formula & space group & case & functional & remark & surface energy [J m⁻²] \\
\hline
Hf5Ru4In(101) & P4/mmm, No. 123 & 9.4 Å thick film & PBEsol & - & 2.6 \\
Co3Ga2Al2(10-11) & R-3m, No. 166 & 10.2 Å thick film & SevenNet-0 (machine-learned potential) & - & 1.7 \\
Y6AlTe2(10-10) & P-62m, No. 189 & 21.3 Å thick film & r2SCAN+SOC & doubtful: it includes the strain energy of another functional's geometry & 0.7 \\
Sc2SiSe(001) & Cmcm, No. 63 & 3.7 Å thick film & r2SCAN+SOC & doubtful: it includes the strain energy of another functional's geometry & 1.2 \\
MgSc2Pd3(101) & P4/mmm, No. 123 & 9.3 Å thick film & r2SCAN & - & 1.6 \\
IrRh(110) & Pmmn, No. 59 & 8.8 Å thick film & LDA & doubtful: it includes the strain energy of another functional's geometry & 2.8 \\
MgHgS2(010) & Pmc2_1, No. 26 & 7.0 Å thick film & r2SCAN & - & 0.2 \\
Zr3GaO(100) & Cmcm, No. 63 & 3.5 Å thick film & r2SCAN & - & 1.8 \\